Calculated properties

We ran CCSD(T)//ωB97X-D3(BJ) on the gas-phase dissociation Ge(O)Me → GeMe + O (remark: not checked against measurements) and found that its BDE at 0 K is 4.69 eV.
We ran ωB97M-V//ωB97X-D3(BJ) on the gas-phase dissociation BMe3(NH3) → BMe2(NH3) + CH3 (remark: not checked against measurements) and found that its BDE at 0 K is 4.21 eV.
We ran PBE0-D3(BJ)//ωB97X-D3(BJ) on the gas-phase dissociation Co(EtCp)H → CoH + EtCp (remark: not checked against measurements) and found that its BDE at 0 K is 3.19 eV.
We ran PBE0-D3(BJ)//ωB97X-D3(BJ) on cleavage of the Al(OH)–OH bond in gas-phase Al(OH)2 (remark: not checked against measurements) and found that its BDE at 0 K is 3.36 eV.
When cleavage of the Te(NH2)–NH2 bond in gas-phase Te(NH2)2 is calculated with r2SCAN-D4//ωB97X-D3(BJ) (remark: not checked against measurements), the BDE at 0 K is 2.13 eV.
When cleavage of the RuHF–H bond in gas-phase RuH2F is calculated with CCSD(T)//ωB97X-D3(BJ) (remark: not checked against measurements; a species has a lower, rearranged form; a ground state's spin is unsure), the BDE at 0 K is 2.29 eV.
We ran ωB97M-V//ωB97X-D3(BJ) on the gas-phase dissociation InCl2(Me-amd) → InCl(Me-amd) + Cl (Me-amd: N,N'-dimethylacetamidinato) (remark: not checked against measurements) and found that its BDE at 0 K is 4.08 eV.
When cleavage of the NCC–N bond in gas-phase C2N2 (parent molecule: cyanogen) is calculated with PBE0-D3(BJ)//ωB97X-D3(BJ) (remark: not checked against measurements), the BDE at 0 K is 8.62 eV.
We ran B2GP-PLYP-D3(BJ)//ωB97X-D3(BJ) on the gas-phase dissociation GaCl2(OMe) → GaCl(OMe) + Cl (remark: not checked against measurements) and found that its BDE at 0 K is 4.19 eV.
When the gas-phase dissociation GaMe2(NEtMe) → GaMe(NEtMe) + CH3 is calculated with B2GP-PLYP-D3(BJ)//ωB97X-D3(BJ) (remark: not checked against measurements), the BDE at 0 K is 3.23 eV.
When the gas-phase dissociation TiCl3(NEtMe) → TiCl3 + NEtMe is calculated with r2SCAN-D4//ωB97X-D3(BJ) (remark: not checked against measurements), the BDE at 0 K is 3.18 eV.
When the gas-phase dissociation RhMeCl2 → RhCl2 + CH3 is calculated with PBE0-D3(BJ)//ωB97X-D3(BJ) (remark: not checked against measurements; a ground state's spin is unsure), the BDE at 0 K is 1.94 eV.
We ran r2SCAN-D4//ωB97X-D3(BJ) on cleavage of the CF3CH2–OH bond in gas-phase CF3CH2OH (parent molecule: 2,2,2-trifluoroethanol) (remark: not checked against measurements) and found that its BDE at 0 K is 3.74 eV.
When cleavage of the Ru(CO)3–C2H4 bond in gas-phase Ru(C2H4)(CO)3 is calculated with PBE0-D3(BJ)//ωB97X-D3(BJ) (remark: not checked against measurements), the BDE at 0 K is 1.57 eV.
When cleavage of the TiF(OH)–F bond in gas-phase TiF2(OH) is calculated with ωB97M-V//ωB97X-D3(BJ) (remark: not checked against measurements), the BDE at 0 K is 6.32 eV.
When the gas-phase dissociation Ru(EtCp)Et → RuEt + EtCp is calculated with r2SCAN-D4//ωB97X-D3(BJ) (remark: not checked against measurements; a species has a lower, rearranged form), the BDE at 0 K is 4.11 eV.
When cleavage of the BFCl–F bond in gas-phase BF2Cl is calculated with PBE0-D3(BJ)//ωB97X-D3(BJ) (remark: not checked against measurements), the BDE at 0 K is 7.03 eV.
When cleavage of the Mo(O2CH)2–O2CH bond in gas-phase Mo(O2CH)3 is calculated with ωB97M-V//ωB97X-D3(BJ) (remark: not checked against measurements), the BDE at 0 K is 4.23 eV.
We ran B2GP-PLYP-D3(BJ)//ωB97X-D3(BJ) on cleavage of the CHF2CF2–CH2F bond in gas-phase CHF2CF2CH2F (parent molecule: 1,1,2,2,3-pentafluoropropane) (remark: not checked against measurements) and found that its BDE at 0 K is 3.93 eV.
We ran CCSD(T)//ωB97X-D3(BJ) on the gas-phase dissociation Si(GeH3)F3 → SiF3 + GeH3 (remark: not checked against measurements) and found that its BDE at 0 K is 3.42 eV.
We ran PBE0-D3(BJ)//ωB97X-D3(BJ) on cleavage of the AlBr2–Cl bond in gas-phase AlClBr2 (remark: not checked against measurements) and found that its BDE at 0 K is 4.74 eV.
We ran B2GP-PLYP-D3(BJ)//ωB97X-D3(BJ) on the gas-phase dissociation SiCl2(py) → SiCl2 + pyridine (py: pyridine) (remark: not checked against measurements) and found that its BDE at 0 K is 1.08 eV.
We ran CCSD(T)//ωB97X-D3(BJ) on the gas-phase dissociation Ru(PH3) → Ru + PH3 (remark: not checked against measurements; a species has a lower, rearranged form; an atom's spin-orbit lowering may be too small) and found that its BDE at 0 K is 1.15 eV.
When the gas-phase dissociation FeF2(CO)4 → FeF(CO)4 + F is calculated with ωB97M-V//ωB97X-D3(BJ) (remark: not checked against measurements; the double hybrid and the other functionals disagree; a ground state's spin is unsure), the BDE at 0 K is 3.51 eV.